* TiC (Fm-3m), I_i center, I_C plus the kicked-out C atom, p_HI = p_H2 = 1 bar, competing compounds not considered: RPBE on rescaled r2SCAN geometries (remark: not checked against measurements; the small cell strains the interstitial, raising its energy) log10 of the solubility in I atoms per host atom (100 °C) -133.2, log10 of the solubility in I atoms per host atom (400 °C) -76.0, log10 of the solubility in I atoms per host atom (800 °C) -49.4
* Pd (Fm-3m), I_i center, p(HI) = p(H2) = 1 bar, assuming no compound formation: PBEsol on rescaled r2SCAN geometries (remark: not checked against measurements; run without spin, though r2SCAN would give the crystal moments; the small cell strains the interstitial, raising its energy) log10 of the solubility in I atoms per host atom (100 °C) -67.0, log10 of the solubility in I atoms per host atom (400 °C) -39.2, log10 of the solubility in I atoms per host atom (800 °C) -26.2
* HfN (Fm-3m), I_i center, I_N plus the kicked-out N atom, p_HI = p_H2 = 1 bar, competing compounds not considered: RPBE on rescaled r2SCAN geometries (remark: not checked against measurements; the lowest interstitial has a host atom off its site, which may take a high barrier to reach; the small cell strains the interstitial, raising its energy) log10 of the solubility in I atoms per host atom (100 °C) -190.0, log10 of the solubility in I atoms per host atom (400 °C) -107.5, log10 of the solubility in I atoms per host atom (800 °C) -69.2
* Ni3Si (Pm-3m), interstitial I, I takes a site of Si and pushes that atom out, under 1 bar each of HI and H2, if no compound forms: r2SCAN+rVV10 on rescaled r2SCAN geometries (remark: not checked against measurements; the lowest interstitial has a host atom off its site, which may take a high barrier to reach; the whole cell distorts with the interstitial, so it may depend much on the cell's size; the small cell strains the interstitial, raising its energy) log10 of the solubility in I atoms per host atom (100 °C) -111.1, log10 of the solubility in I atoms per host atom (400 °C) -63.4, log10 of the solubility in I atoms per host atom (800 °C) -41.2